Simulation summary

GGA-PBEsol predicts that Ag2ZnSiS4 [I-4] has a single-crystal elastic constant C13 of 63.64 GPa, a single-crystal elastic constant C33 of 86.22 GPa, a single-crystal elastic constant C44 of 24.40 GPa, a Poisson's ratio νH in the Hill approximation of 0.370, a speed of sound (longitudinal, polycrystalline) of 4.751 km s⁻¹ and a vt (polycrystal) of 2.155 km s⁻¹.

GGA-PBEsol predicts that F6MgMo [P-31c, trigonal] has a single-crystal elastic constant C13 of 21.12 GPa, a single-crystal elastic constant C33 of 83.01 GPa, a single-crystal elastic constant C44 of 40.27 GPa, a largest local magnetic moment (spin contribution) of 1.246 μ_B, a Poisson's ratio νH in the Hill approximation of 0.147 and a speed of sound (longitudinal, polycrystalline) of 4.093 km s⁻¹.

GGA-PBEsol gives CdPd2Pt [P4/mmm, tetragonal] a single-crystal elastic constant C13 of 174.6 GPa, a single-crystal elastic constant C33 of 216.6 GPa, a single-crystal elastic constant C44 of 80.91 GPa, a Poisson's ratio νH in the Hill approximation of 0.382, a speed of sound (longitudinal, polycrystalline) of 4.242 km s⁻¹ and a vt (polycrystal) of 1.856 km s⁻¹.

r²SCAN gives Cd3MgS2Te2 [R3m] a single-crystal elastic constant C13 of 32.42 GPa, a single-crystal elastic constant C33 of 80.12 GPa, a single-crystal elastic constant C44 of 12.78 GPa, a Poisson's ratio νH in the Hill approximation of 0.353, a speed of sound (longitudinal, polycrystalline) of 3.760 km s⁻¹ and a vt (polycrystal) of 1.793 km s⁻¹.

GGA-PBEsol predicts that MgSe3TeZn3 [P3m1, trigonal] has a single-crystal elastic constant C13 of 34.59 GPa, a single-crystal elastic constant C33 of 102.5 GPa, a single-crystal elastic constant C44 of 17.77 GPa, a Poisson's ratio νH in the Hill approximation of 0.325, a speed of sound (longitudinal, polycrystalline) of 4.151 km s⁻¹ and a vt (polycrystal) of 2.112 km s⁻¹.

r²SCAN gives CoFe6 [R-3m, rhombohedral] a single-crystal elastic constant C13 of 104.3 GPa, a single-crystal elastic constant C33 of 360.3 GPa, a single-crystal elastic constant C44 of 69.58 GPa, a largest local magnetic moment (spin contribution) of 2.876 μ_B, a local orbital moment on the most magnetic species of 0.043 μ_B and a Poisson's ratio νH in the Hill approximation of 0.325.

r²SCAN gives Mg3Cd4Se7 [R3m] a single-crystal elastic constant C13 of 34.82 GPa, a single-crystal elastic constant C33 of 82.69 GPa, a single-crystal elastic constant C44 of 14.02 GPa, a Poisson's ratio νH in the Hill approximation of 0.356, a speed of sound (longitudinal, polycrystalline) of 3.960 km s⁻¹ and a vt (polycrystal) of 1.874 km s⁻¹.

GGA-PBEsol predicts that MnPd6Zr [P4/mmm, tetragonal] has a single-crystal elastic constant C13 of 158.7 GPa, a single-crystal elastic constant C33 of 244.2 GPa, a single-crystal elastic constant C44 of 107.3 GPa, a largest local magnetic moment (spin contribution) of 3.961 μ_B, a Poisson's ratio νH in the Hill approximation of 0.328 and a speed of sound (longitudinal, polycrystalline) of 5.107 km s⁻¹.

HSE12s+SOC predicts that N2OTaY [P4mm, tetragonal] (at 10 GPa) has a single-crystal elastic constant C13 of 149.4 GPa, a single-crystal elastic constant C33 of 252.6 GPa, a single-crystal elastic constant C44 of 43.06 GPa, a Poisson's ratio νH in the Hill approximation of 0.340, a speed of sound (longitudinal, polycrystalline) of 6.087 km s⁻¹ and a vt (polycrystal) of 2.994 km s⁻¹.

PBEsol+D3 predicts that AsBaHMg [P4/nmm, tetragonal] has a single-crystal elastic constant C13 of 29.24 GPa, a single-crystal elastic constant C33 of 40.16 GPa, a single-crystal elastic constant C44 of 35.06 GPa, a Poisson's ratio νH in the Hill approximation of 0.216, a speed of sound (longitudinal, polycrystalline) of 4.130 km s⁻¹ and a vt (polycrystal) of 2.484 km s⁻¹.

HSE gives Ga6MoNb [P4/mmm, tetragonal] a single-crystal elastic constant C13 of 62.83 GPa, a single-crystal elastic constant C33 of 279.5 GPa, a single-crystal elastic constant C44 of 87.88 GPa, a largest local magnetic moment (spin contribution) of 0.914 μ_B, a Poisson's ratio νH in the Hill approximation of 0.232 and a speed of sound (longitudinal, polycrystalline) of 5.677 km s⁻¹.

rev-vdW-DF2 gives S6Sn2Zr [P-31m, trigonal] a single-crystal elastic constant C13 of 11.54 GPa, a single-crystal elastic constant C33 of 28.69 GPa, a single-crystal elastic constant C44 of 8.05 GPa and a Poisson's ratio νH in the Hill approximation of 0.264.